First-principles data

compound  case  theory  remark  result
Ru(0001), with a full layer of H in fcc hollows  reaction MoO2Cl2 → MoO2Cl* + Cl*, 1.01 nm² cell  optB88-vdW//r2SCAN+rVV10  not checked against measurements  energy change from isolated reactants to adsorbed products, surface annealed -0.16 eV
reaction Ti(C6H6)* → Ti* + C6H6* on Si-terminated C54-TiSi2(111)  -  harmonic transition-state theory on rev-vdW-DF2  this method missed its lab check on barriers; only an estimate, as no saddle converged  decadic logarithm of the forward rate coefficient in s⁻¹ at 200 °C -2.8; decadic logarithm of the forward rate coefficient in s⁻¹ at 300 °C 0.0; decadic logarithm of the forward rate coefficient in s⁻¹ at 400 °C 2.0; log10 of the reverse reaction rate per site in s⁻¹ at unit coverages and 300 °C 11.8